{"formula": "HfF4(100) with one added HfF4 unit", "case": "reaction Hf(Me2amd)* + 3 F* → HfF3(Me2amd)(g) (Me2amd = N,N'-dimethylacetamidinate) at the added Hf atom (originally bonded to 6 F), 1.52 nm² cell", "xc": "HSE06-D3(BJ)//r²SCAN+rVV10", "remark": "not checked against measurements", "energy required for desorption of the etch product [eV]": 2.51}
{"formula": "pristine amorphous Al2O3 surface", "case": "reaction Al* + 3 HCOOH(g) → Al vacancy holding 3 H + Al(HCOO)3(g) at a top Al atom (originally bonded to 3 O), surface area of 1.11 nm² per cell", "xc": "ωB97M-V//r²SCAN+rVV10", "remark": "r2SCAN+rVV10 missed its lab check on which materials etch; one patch of a glass that a learned potential made", "overall reaction energy, normalized per atom removed [eV]": -2.77}
{"formula": "Cu", "sg": "Fm-3m", "case": "stretched along [110], otherwise unconstrained", "xc": "r2SCAN", "length of the most stretched Cu–Cu bond at 0% tensile strain [Å]": 2.527, "length of the most stretched Cu–Cu bond at 1% tensile strain [Å]": 2.552, "length of the most stretched Cu–Cu bond at 2.5% tensile strain [Å]": 2.590, "length of the most stretched Cu–Cu bond at 5% tensile strain [Å]": 2.653, "length of the most stretched Cu–Cu bond at 6.2% tensile strain [Å]": 2.685, "length of the most stretched Cu–Cu bond at 7.5% tensile strain [Å]": 2.716}
{"formula": "gas-phase ion-pair formation e⁻ + GeMe(OH) → Ge(OH)⁺ + CH3⁻ + e⁻", "xc": "B2GP-PLYP-D3(BJ)//ωB97X-D3(BJ)", "remark": "not checked against measurements", "thermochemical threshold at 0 K [eV]": 9.60}
{"formula": "unpassivated (111)-oriented CoSi2 with a terminal Si-Co-Si trilayer", "case": "inhibitor layer of (dimethylamino)trimethylsilane (bound by SiMe3(NMe2) → SiC5H14N* + H*), A = 1.10 nm² per cell", "xc": "r²SCAN+rVV10", "remark": "this method missed its lab check on layers' densities and losses", "saturation packing density, limited by available sites or by a loss of over 0.6 eV in energy gain relative to the first molecule [molecules per nm²]": 2.7}
{"formula": "formation of H2O and SiH3(OH) from H2O2 and SiH4 in aqueous solution", "case": "1 M in pure H2O, no dissociation, no explicit solvent waters", "xc": "r²SCAN-D4/SMD//B3LYP-D4", "remark": "checked against only a few measurements", "ΔG at 25 °C [kJ mol⁻¹]": -408.1}
{"formula": "gas-phase dissociation RhCp(OH2)⁺ → RhCp⁺ + H2O", "xc": "ωB97M-V//ωB97X-D3(BJ)", "remark": "not checked against measurements", "dissociation energy (T = 0 K) [eV]": 1.26}
{"formula": "Ru(cyclo[CH2CHCHCHCHCH])(C6H6) adsorbed on Ru/Si-terminated CsCl-type RuSi(110)", "xc": "rev-vdW-DF2", "remark": "this method missed its lab check", "formation energy relative to Ru(s), CH4(g) and H2(g) [eV]": 12.44}